Simulation summary

[r2SCAN+U] MoTaMnO6 (P4_2nm): magnetic moment = 0.0 Bohr magnetons per atom
[DFT-r2SCAN] Ga2HfSc (P4/mmm): magnetic moment = 0.1 Bohr magnetons per atom
[r2SCAN+U] Co4Cs7F15 (P2_1/c): magnetic moment = 0.0 Bohr magnetons per atom
[r2SCAN+U] CuMoF6 (P-1): magnetic moment = 0.1 Bohr magnetons per atom
[r2SCAN+U] Fe6O7F5 (P1): magnetic moment = 0.1 Bohr magnetons per atom
[DFT-r2SCAN] CrScP (P-62m): magnetic moment = 0.0 Bohr magnetons per atom
[r2SCAN+U] NpPbTl2F8 (I-4m2): magnetic moment = 0.2 Bohr magnetons per atom
[r2SCAN+rVV10] VNiCs2Se4 (C2/c): magnetic moment = 0.0 Bohr magnetons per atom
[DFT-r2SCAN] CsEuS2O8 (P-3): magnetic moment = 0.5 Bohr magnetons per atom
[DFT-r2SCAN] GaNi5Se8 (F-43m): magnetic moment = 0.2 Bohr magnetons per atom
[r2SCAN+U] K2MnSi3O8 (P1): magnetic moment = 0.4 Bohr magnetons per atom
[DFT-r2SCAN] SnYbF6 (R-3): magnetic moment = 0.0 Bohr magnetons per atom
[DFT-r2SCAN] NpAc6O12 (R-3): magnetic moment = 0.1 Bohr magnetons per atom
[DFT-r2SCAN] Cs3Be2F8 (R-3m): magnetic moment = 0.1 Bohr magnetons per atom
[DFT-r2SCAN] InTi2Hf (P4/mmm): magnetic moment = 0.0 Bohr magnetons per atom
[DFT-r2SCAN] CoNa6Se4 (P6_3mc): magnetic moment = 0.0 Bohr magnetons per atom
[DFT-r2SCAN] ScMnGe (P4/nmm): magnetic moment = 0.0 Bohr magnetons per atom
[DFT-r2SCAN] PdFeY2C (P4/mmm): magnetic moment = 0.0 Bohr magnetons per atom
[r2SCAN+U] Sr3ZnCoO6 (C2/c): magnetic moment = 0.0 Bohr magnetons per atom
[DFT-r2SCAN] Rb3CePu2O9 (Cm): magnetic moment = 0.3 Bohr magnetons per atom
[r2SCAN+U] CoLi2P2O7 (C2/c): magnetic moment = 0.0 Bohr magnetons per atom
[DFT-r2SCAN] Rh5CoV6 (Immm): magnetic moment = 0.1 Bohr magnetons per atom
[DFT-r2SCAN] Ba3EuPa2O9 (C2): magnetic moment = 0.5 Bohr magnetons per atom
[DFT-r2SCAN] RhCoY4 (C2/c): magnetic moment = 0.0 Bohr magnetons per atom